First-principles data

Q: What does r²SCAN+rVV10 give for the Pb7HfSn8Te16 (021) surface in C2/m?
A: The surface energy is 0.32 J/m2.

Q: What does HSE give for AgInTe2 in I-42d?
A: The theoretical band gap is 0.99 eV.
Experimentally, it has a band gap of 0.95 eV (300 K, thermal gap).

Q: What does r²SCAN+rVV10 give for Bi3AsTe3 in R3m?
A: The shear modulus is 23 GPa and the Young's modulus is 57 GPa.

Task: estimate the r²SCAN with independent particles and HSE06's gap, at 589 nm result for Sr24Hf6O35Te in P1 (gap: HSE06, wavelength: 589, thickness: 500).
Answer: refractive index at 589 nm, if that lies below the direct gap 1.97 and birefringence at 589 nm, if that lies below the direct gap 0.047

Q: What does r²SCAN give for the GdPdIn (10-10) surface in P-62m?
A: The surface energy is 1.25 J/m2.

Q: What does r²SCAN+rVV10 give for Sr2CdTeO6 in P21/c?
A: The shear modulus is 54 GPa and the Young's modulus is 143 GPa.

Q: What does r²SCAN give for the NbMnSi (10-11) surface in P-62m?
A: The surface energy is 2.53 J/m2.

Q: What does r²SCAN give for Ca3Rh4Ga4 in I-43m?
A: The volume is 19.9 Å³/atom.